Crystal  Symmetry  Case  Functional  Remark  Result
Sr3RuC4  C2/m  (010) surface, 9.4 Å thick layer  PET-OMat-S (machine-learned potential)  -  surface energy per unit area 0.84 J/m^2
Sr2BiSbO2Te3  Cm  -  HSE06 hybrid DFT  -  atomic volume 28.0 Å³/atom
Co2Ni2Si3Ge5  Cm  neutral vacancy on the Si sublattice (V_Si) (site 3 of 3), cell size N_atoms = 36  r2SCAN meta-GGA  -  mean radial shift ⟨Δr⟩ of the defect's first neighbours (negative if inward) 0.043 Å; maximum host-atom displacement 0.630 Å
TaNbO5  C2  -  evGW@r2SCAN  -  calculated widest DOS gap near the Fermi level E_F 4.826 eV; calculated occupied-unoccupied gap 4.826 eV
monoclinic Sr2SiO4  -  Pd-for-Si substitution (Pd_Si), on 1 of 4 sublattice sites  r2SCAN+rVV10  -  calculated occupied-unoccupied gap 0.927 eV
BaCu2Al  P6_3/mmc  -  optPBE-vdW  doubtful: it includes the strain energy of another functional's geometry  heat of formation -0.25 eV atom⁻¹
Y2CF2  P-3m1  (11-20) surface, 5.4 Å thick layer  PET-MAD-S 1.6+D3(BJ) (machine-learned potential)  -  surface energy per unit area 1.88 J/m^2
SnSb3  R-3m  -  r2SCAN+SOC  -  N(E) within ~0.4 eV of E_F 0.316 states/eV per atom
Pt3Ag3Te8  R-3m  neutral Pt self-interstitial (Pt_i), pure-element reservoirs, 28-atom supercell  HSE06 hybrid DFT  doubtful: it includes the strain energy of another functional's geometry  formation energy E_f -0.42 eV
Mn3Co  I4/mmm  -  DFT (PBEsol)  doubtful  polycrystalline shear wave velocity 4.146 km s⁻¹; θ_D from elastic constants 625.1 K
Hf4InGa  P4/mcc  neutral In self-interstitial (In_i), cell size N_atoms = 24  r2SCAN+SOC  -  N(E) within ~0.4 eV of E_F 0.717 states/eV per atom
RbMgCrBr6  P312  (11-20) surface, 6.6 Å film  r2SCAN+rVV10  -  magnetic moment 0.33 μB per atom
CsGaP  Immm  -  DFT-LDA  doubtful: it includes the strain energy of another functional's geometry  heat of formation -0.37 eV atom⁻¹
Ag2SnSSe2  Cm  Mg-for-Ag substitution (Mg_Ag), on 1 of 12 sublattice sites  HSE06 hybrid DFT  doubtful: it includes the strain energy of another functional's geometry  substitution energy -1.32 eV
Rb3SbF6  R3  -  HSE06 hybrid DFT  -  calculated widest DOS gap near the Fermi level E_F 5.671 eV; calculated occupied-unoccupied gap 5.671 eV
Ti4Sn2CP  P-3m1  N-for-C substitution (N_C), on 1 of 4 sublattice sites  r2SCAN meta-GGA  -  substitution energy -1.45 eV
Ba4AgZn3  Pmm2  neutral Ba vacancy (next to 7 Zn), 32-atom cell  r2SCAN meta-GGA  -  mean radial shift ⟨Δr⟩ of the defect's first neighbours (negative if inward) 0.097 Å; maximum host-atom displacement 0.275 Å
Pt4Ni4Ga  I4/mmm  (100) surface, 7.8 Å thick layer  HSE06 hybrid DFT  -  calculated E_g 0.00 eV
CrCo3  Pm-3m  -  DFT (PBEsol)  -  Voigt-Reuss-Hill Poisson ratio ν_VRH 0.172; polycrystalline longitudinal elastic wave velocity v_l 6.719 km s⁻¹; polycrystalline shear wave velocity 4.228 km s⁻¹; θ_D from elastic constants 638.8 K
CsK2AsO4  I-42m  -  SevenNet-l3i5 (machine-learned potential)  -  heat of formation -1.69 eV atom⁻¹
Tl5In3Zr2Te8  P1  -  HSE06 hybrid DFT  doubtful: it includes the strain energy of another functional's geometry  mixing energy relative to Tl4ZrTe4 and In4ZrTe4 in the C2/m structure -4.297 meV atom⁻¹
FePd2Zn  -  (110) surface slab, around 8 angstroms thick, outermost zinc swapped out for indium  HSE06 hybrid DFT  -  WF 4.32 eV
Al13Ge2P10Sb5  C2  distant pair  HSE06 hybrid DFT  doubtful: it includes the strain energy of another functional's geometry  binding energy E_b of the defect pair (negative for attraction) -0.235 eV
MgLa2Ga2  P4/mbm  -  TM  -  N(E) within ~0.4 eV of E_F 1.077 states/eV per atom